Simulation summary

Na₂SiO₃ (Cmc2₁, no. 36), ε_biax = -1.2% in the (010) plane by GLLB-SC => theoretical band gap 8.0 eV
Li2SnWO6 (P4/m), at 5 GPa by HSE06 => theoretical band gap 3.6 eV